Computed values

| crystal | space group | case | theory | ionization energy [eV] |
|---|---|---|---|---|
| (11-1)-oriented FeO surface | No. 15 | top layer O, then 2 Fe, from the bulk band edges | r2SCAN+U | 5.81 |
| (001)-oriented Gd2Zn(SO4)2(TeO3)2 surface | No. 2 | top layer a half layer of Zn, then O, from the bulk band edges | r²SCAN | 6.59 |
| (01-12)-oriented Ba2Re6S11 surface | No. 167 | top layer a half layer of S, then BaS, from the bulk band edges | r²SCAN | 4.51 |
| MgZnS2 | Pna21 | (100) surface, ending in MgZnS2 over MgZnS2, from the bulk band edges | HSE06 | 6.98 |